First-principles data

With PBE0@PBE, we obtain for Li₅HfP₃ [#15] (-2.4% biaxial strain parallel to (001), zero out-of-plane strain) a theoretical Eg (direct) of 2.580 eV.
With DFT (PBE), we obtain for a nanosheet of TiZrPTe₂ a WF of 5.0 eV.
Calculations on NaCl-type yttrium bismuthide with r2SCAN meta-GGA yield a V/N of 32 Å3/atom.
With DFT (PBE), we obtain for Ba₂TiSnO₆ [#123] (uniaxially strained by +2.4% along [001], zero transverse strain) an electron band mass of 0.38 m_0.
Calculations on CoAgCuPd [P3m1] (+1.6% biaxial strain in the (0001) plane) with DFT (PBEsol) yield a magnetic moment per atom of 0.5 Bohr magnetons per atom.
Calculations on Co₂AgTi [#187] with SevenNet-0 (machine-learned potential) yield a C44 of 39.99 GPa, a polycrystalline Poisson's ratio ν (Hill average) of 0.382, a longitudinal acoustic velocity (polycrystalline average) of 4.797 km s⁻¹, a shear sound speed (polycrystalline) of 2.100 km s⁻¹ and a Debye temperature derived from elastic moduli of 292.9 K.
Calculations on Li₂RhScO₄ [#164] (at 7.5 GPa) with DFT (PBEsol) yield a theoretical energy gap of 1.1 eV.
Calculations on Zn₂SnSiO₆ [#146] (+2.4% (0001) biaxial strain) with PET-OMAD-S (machine-learned potential) yield a V/N of 11 Å3/atom.